* SrMgZnIn2 (space group I-4m2, no. 119): r2SCAN meta-GGA bulk resistivity times mean free path along the axis where the product is largest 16.1 ×10⁻¹⁶ Ω m²
* Ac2C2I (space group C2/c, no. 15): r²SCAN+rVV10 bulk resistivity times mean free path along the axis where the product is largest 351 ×10⁻¹⁶ Ω m²
* ordered BaIn0.5Ga0.5 (space group P4/mmm, no. 123): r2SCAN meta-GGA bulk resistivity times mean free path along the axis where the product is largest 484 ×10⁻¹⁶ Ω m²
* Zr6CoGa2H10 (space group P-62c): r2SCAN meta-GGA bulk resistivity times mean free path along the axis where the product is largest 116 ×10⁻¹⁶ Ω m²
* Ca2YPtO6 (space group P2_1/c, no. 14): r2SCAN meta-GGA bulk resistivity times mean free path along the axis where the product is largest 73.6 ×10⁻¹⁶ Ω m², transport spin polarization -100 %
* IrIn6Ge2 (space group P-62m, no. 189): r2SCAN meta-GGA bulk resistivity times mean free path along the axis where the product is largest 22.7 ×10⁻¹⁶ Ω m²
* La6MgSi2 (space group Immm, no. 71): r2SCAN meta-GGA bulk resistivity times mean free path along the axis where the product is largest 56.0 ×10⁻¹⁶ Ω m², transport spin polarization 8 %
* YCoRh2B (space group P4/mmm, no. 123): r2SCAN meta-GGA bulk resistivity times mean free path along the axis where the product is largest 32.3 ×10⁻¹⁶ Ω m², transport spin polarization -48 %
* Y3RuGa3 (space group C2/m, no. 12): r2SCAN meta-GGA bulk resistivity times mean free path along the axis where the product is largest 56.1 ×10⁻¹⁶ Ω m²
* Ba2Ag3Sn5 (space group P-4m2): r2SCAN meta-GGA bulk resistivity times mean free path along the axis where the product is largest 61.8 ×10⁻¹⁶ Ω m²
* Cu2AsTe4 (space group P-42m, no. 111): r²SCAN+rVV10 bulk resistivity times mean free path along the axis where the product is largest 28.7 ×10⁻¹⁶ Ω m²
* Sc2Au7Zn12 (space group P-3, no. 147): r2SCAN meta-GGA bulk resistivity times mean free path along the axis where the product is largest 19.0 ×10⁻¹⁶ Ω m²